Computed values

formula	space group	functional	remark	energy of mixing from PbO and BaO in the P4/nmm structure [meV/atom]
tetragonal Ba5Pb3O8	I4mm	rev-vdW-DF2	doubtful: the cell and its end members may not have kept one structure	-17.99
Ba3PbO4	P4mm	r2SCAN+D3(BJ)	doubtful: the cell and its end members may not have kept one structure	2.283